Relaxed structures from a DFT study of Ti(N(CH3)2)3Cp adsorbed on Si-terminated C54-TiSi2(111) precovered with 2.8 (Cp) per nm²

They can include metastable forms and reference structures, such as a clean host or a free molecule. Learned potentials proposed many of the starting structures, and made any amorphous part.

A slab (C36H48N3Si64Ti33), relaxed in rev-vdW-DF2 with the first 40 atoms held:
184
Lattice="13.9682 0 0 -5.9337 13.0041 0 0 0 30" pbc="T T F"
Si 10.981 0.555 6
Si 1.509 2.181 6
Si 6.006 3.806 6
Si 10.502 5.432 6
Si 1.03 7.057 6
Si 5.526 8.683 6
Si -3.946 10.308 6
Si 0.551 11.934 6
Si 8.08 1.548 6.934
Si -1.392 3.174 6.934
Si 3.104 4.799 6.934
Si 7.601 6.425 6.934
Si -1.871 8.05 6.934
Si 2.625 9.676 6.934
Si 7.122 11.301 6.934
Si -2.35 12.927 6.934
Ti 13.449 0.798 7.256
Ti 3.977 2.423 7.256
Ti 8.473 4.049 7.256
Ti -0.999 5.674 7.256
Ti 3.498 7.3 7.256
Ti 7.994 8.925 7.256
Ti -1.478 10.551 7.256
Ti 3.019 12.176 7.256
Ti 6.051 0.165 8.19
Ti 10.548 1.791 8.19
Ti 1.076 3.416 8.19
Ti 5.572 5.042 8.19
Ti 10.068 6.667 8.19
Ti 0.597 8.293 8.19
Ti 5.093 9.918 8.19
Ti -4.379 11.544 8.19
Si 1.948 1.04 8.512
Si 6.445 2.666 8.512
Si 10.941 4.291 8.512
Si 1.469 5.917 8.512
Si 5.965 7.542 8.512
Si -3.506 9.168 8.512
Si 0.99 10.793 8.512
Si 5.486 12.419 8.512
Si 8.501 0.447 9.445
Si -1.468 6.971 9.448
Si 12.994 2.08 9.457
Si 3.535 3.708 9.456
Si 8.013 5.321 9.452
Si 3.038 8.573 9.456
Si 7.538 10.205 9.458
Si -1.94 11.839 9.45
Si 4.341 1.29 9.723
Si 8.845 2.913 9.724
Si -0.643 4.541 9.723
Si 8.367 7.779 9.72
Si -1.108 9.435 9.747
Si 3.376 11.031 9.713
Si 7.871 12.683 9.741
Si 3.868 6.179 9.757
Si 5.448 8.774 10.55
Si 0.474 12.033 10.547
Si 10.916 0.681 10.566
Si 1.442 2.277 10.556
Si 5.944 3.926 10.577
Si 10.398 5.554 10.594
Si 0.977 7.17 10.583
Si -3.982 10.42 10.562
Ti 6.829 1.527 11.148
Ti 11.318 3.157 11.141
Ti 6.366 6.404 11.141
Ti 1.367 9.652 11.115
Ti -3.605 12.896 11.14
Ti 1.871 4.78 11.175
Ti -3.111 8.039 11.177
Ti 5.862 11.289 11.158
Ti 3.936 2.524 11.887
Ti 8.371 4.12 11.895
Ti -1.156 5.761 11.878
Ti 7.943 8.982 11.876
Ti 2.945 12.273 11.859
Ti 13.356 0.854 12.002
Ti 3.397 7.35 12.018
Ti -1.548 10.618 11.996
Si 4.737 0.169 12.197
Si 9.3 1.765 12.236
Si -0.257 3.429 12.21
Si -0.598 8.228 12.23
Si 3.753 9.93 12.223
Si 8.355 11.481 12.187
Si 4.398 4.983 12.259
Si 8.845 6.601 12.298
Si 1.651 2.122 12.915
Si 5.672 8.633 12.901
Si 0.706 11.853 12.904
Si 11.022 0.215 13.012
Si 1.059 6.595 13.034
Si -3.887 9.948 13.01
Si 6.147 3.427 13.108
Si 10.63 5.122 13.139
H 2.81 8.502 14.607
H -1.947 11.777 14.615
H 12.997 1.856 14.728
C 2.723 7.423 14.726
C 12.756 0.797 14.785
H 10.401 3.36 14.771
H 4.829 6.737 14.821
C -2.147 10.717 14.761
H -5.16 12.837 14.815
C 3.768 6.507 14.897
H -0.135 9.808 14.901
C 7.726 12.74 14.887
C 11.405 0.261 15.02
C 10.735 4.386 15.005
C 1.458 6.717 15.019
C -1.216 9.698 14.967
C -3.488 10.151 14.985
C 6.175 3.073 15.098
H -0.985 4.017 15.104
H 4.082 2.174 15.193
C 6.997 11.553 15.232
C 5.153 2.034 15.34
C 3.212 5.261 15.335
H 7.419 10.554 15.338
C 5.659 11.866 15.348
H 10.605 0.872 15.449
C 1.845 5.385 15.443
C -1.919 8.511 15.36
C -3.27 8.783 15.411
H -4.3 10.762 15.387
C 7.45 2.426 15.462
H 8.413 2.929 15.463
H 5.994 4.084 15.498
H 3.776 4.357 15.539
H 0.605 7.239 15.459
H -1.479 7.534 15.544
C -1.861 4.483 15.554
H 9.912 8.068 15.644
H 4.851 11.168 15.563
C 5.785 0.876 15.716
C 7.207 1.12 15.791
H 1.157 4.6 15.756
H 8.825 5.278 15.874
H -0.631 12.928 15.941
C 9.903 5.146 15.963
H 7.955 0.375 16.065
H 2.317 1.228 16.396
C -1.887 5.257 16.679
C 10.714 5.671 16.93
C 1.953 1.933 17.143
H -0.215 1.395 17.317
H -1.027 5.521 17.294
H -4.994 11.624 17.304
C 0.622 2.011 17.636
H 3.787 3.093 17.687
C 2.727 2.902 17.829
H 10.398 6.31 17.754
H -2.541 11.217 17.833
H 4.86 1.202 18.359
C -5.104 11.815 18.391
H 7.99 12.466 18.53
C 0.578 3.028 18.62
C 1.877 3.581 18.742
H 8.631 10.84 18.867
C -2.795 11.466 18.887
N -3.907 12.395 18.968
H -0.302 3.314 19.191
C 5.068 1.405 19.418
H 2.182 4.376 19.419
H -3.044 10.507 19.386
H -1.905 11.885 19.372
Ti 2.083 1.255 19.485
H 5.566 2.396 19.486
H 5.808 0.652 19.758
N 3.865 1.343 20.228
N 1.008 1.279 21.094
H -5.106 12.187 21.224
H 0.997 3.378 21.366
C 4.19 1.475 21.636
C 0.49 0.086 21.745
H 13.348 0.089 21.773
H 4.684 2.446 21.85
C 0.57 2.466 21.803
H -0.536 2.564 21.801
H 4.898 0.682 21.955
H 3.287 1.401 22.252
H 0.834 0.029 22.798
H 0.885 2.427 22.866

A slab (C36H48N3Si64Ti33), relaxed in rev-vdW-DF2 with the first 40 atoms held:
184
Lattice="13.9682 0 0 -5.9337 13.0041 0 0 0 30" pbc="T T F"
Si 10.981 0.555 6
Si 1.509 2.181 6
Si 6.006 3.806 6
Si 10.502 5.432 6
Si 1.03 7.057 6
Si 5.526 8.683 6
Si -3.946 10.308 6
Si 0.551 11.934 6
Si 8.08 1.548 6.934
Si -1.392 3.174 6.934
Si 3.104 4.799 6.934
Si 7.601 6.425 6.934
Si -1.871 8.05 6.934
Si 2.625 9.676 6.934
Si 7.122 11.301 6.934
Si -2.35 12.927 6.934
Ti 13.449 0.798 7.256
Ti 3.977 2.423 7.256
Ti 8.473 4.049 7.256
Ti -0.999 5.674 7.256
Ti 3.498 7.3 7.256
Ti 7.994 8.925 7.256
Ti -1.478 10.551 7.256
Ti 3.019 12.176 7.256
Ti 6.051 0.165 8.19
Ti 10.548 1.791 8.19
Ti 1.076 3.416 8.19
Ti 5.572 5.042 8.19
Ti 10.068 6.667 8.19
Ti 0.597 8.293 8.19
Ti 5.093 9.918 8.19
Ti -4.379 11.544 8.19
Si 1.948 1.04 8.512
Si 6.445 2.666 8.512
Si 10.941 4.291 8.512
Si 1.469 5.917 8.512
Si 5.965 7.542 8.512
Si -3.506 9.168 8.512
Si 0.99 10.793 8.512
Si 5.486 12.419 8.512
Si 8.502 0.448 9.446
Si -1.47 6.973 9.448
Si 12.992 2.08 9.456
Si 3.537 3.707 9.454
Si 8.012 5.322 9.452
Si 3.038 8.575 9.455
Si 7.538 10.204 9.459
Si -1.939 11.837 9.451
Si 4.34 1.288 9.721
Si 8.844 2.914 9.724
Si -0.645 4.541 9.719
Si 8.366 7.78 9.724
Si -1.107 9.436 9.75
Si 3.378 11.033 9.714
Si 7.872 12.681 9.742
Si 3.865 6.181 9.752
Si 0.478 12.036 10.547
Si 10.918 0.681 10.57
Si 1.439 2.275 10.553
Si 5.942 3.926 10.569
Si 10.394 5.555 10.592
Si 0.975 7.173 10.578
Si 5.447 8.772 10.555
Si -3.981 10.419 10.568
Ti 11.318 3.16 11.14
Ti 6.365 6.399 11.149
Ti 1.368 9.654 11.115
Ti -3.605 12.897 11.138
Ti 6.828 1.533 11.152
Ti 1.865 4.779 11.158
Ti -3.11 8.038 11.185
Ti 5.866 11.289 11.162
Ti 3.934 2.523 11.884
Ti 8.374 4.119 11.898
Ti -1.158 5.761 11.871
Ti 7.941 8.985 11.881
Ti 2.948 12.273 11.861
Ti 13.358 0.859 11.999
Ti 3.392 7.351 12.014
Ti -1.545 10.618 12.002
Si 4.739 0.168 12.193
Si 9.305 1.763 12.232
Si -0.257 3.431 12.204
Si 4.373 4.989 12.243
Si -0.595 8.227 12.235
Si 3.755 9.931 12.228
Si 8.357 11.484 12.194
Si 8.841 6.603 12.301
Si 1.651 2.124 12.91
Si 5.672 8.631 12.912
Si 0.71 11.848 12.902
Si 11.026 0.209 13.021
Si 1.057 6.577 13.012
Si -3.887 9.951 13.023
Si 6.123 3.464 13.09
Si 10.63 5.13 13.137
H 2.862 8.441 14.527
H -1.946 11.803 14.623
H 12.978 1.909 14.732
C 2.753 7.368 14.675
C 12.761 0.846 14.806
H 10.468 3.379 14.788
H 4.845 6.645 14.814
C -2.136 10.741 14.76
C 3.779 6.44 14.894
H -0.115 9.854 14.935
C 7.749 12.809 14.928
H -5.138 12.92 14.857
C 11.417 0.286 15.024
C 10.77 4.418 15.012
C 1.471 6.703 14.986
C -1.197 9.732 14.973
C -3.475 10.167 14.988
C 6.194 3.162 15.099
H -0.942 4.125 15.07
H 4.138 2.199 15.325
C 7.509 2.538 15.325
H 8.456 3.064 15.267
C 7.039 11.61 15.269
C 5.221 2.09 15.371
C 3.195 5.226 15.382
H 0.638 7.266 15.416
C -1.891 8.54 15.367
C -3.244 8.8 15.418
H 7.479 10.621 15.386
H -4.283 10.775 15.404
C 5.692 11.897 15.365
H 10.608 0.886 15.452
H 6.016 4.171 15.497
C -1.823 4.556 15.543
C 1.829 5.383 15.466
C 5.91 0.928 15.623
C 7.325 1.204 15.582
H 3.742 4.321 15.632
H -1.439 7.571 15.562
H 4.898 11.187 15.593
H 8.115 0.465 15.712
H 9.943 8.08 15.654
H 1.117 4.627 15.794
H -0.465 12.958 15.833
H 8.846 5.256 15.907
C 9.928 5.153 15.98
H 2.738 10.192 16.03
H 5.807 9.124 16.599
C -1.859 5.327 16.67
C 10.734 5.699 16.939
C 2.109 10.061 16.909
H 4.308 8.248 17.008
H -1.001 5.629 17.273
H 1.377 12.138 17.313
H 2.291 7.865 17.372
C 5.192 8.73 17.436
C 1.882 8.843 17.614
C 1.397 11.085 17.576
H 3.806 12.679 17.56
H 10.41 6.328 17.768
H 5.801 7.939 17.924
H 6.641 10.855 18.034
N 4.84 9.774 18.379
C 9.665 0.152 18.548
H 8.858 0.914 18.506
H 10.618 0.694 18.721
C 1.023 9.121 18.703
C 0.731 10.506 18.688
C 6.061 10.411 18.867
Ti 3.122 10.331 19.108
H 0.68 8.399 19.44
H 6.721 9.667 19.36
H 0.113 11.046 19.403
H 5.829 11.199 19.593
N 3.506 12.166 19.584
H 5.02 8.592 20.695
N 3.128 9.508 20.858
C 3.528 12.766 20.901
H 8.661 0.522 21.02
H 10.424 0.284 21.084
C 4.17 8.646 21.385
H 1.224 10.248 21.407
H 3.794 7.615 21.551
H 3.401 12.001 21.677
C 2.004 9.567 21.772
H 1.547 8.567 21.931
H 4.536 9.015 22.365
H 2.325 9.934 22.767
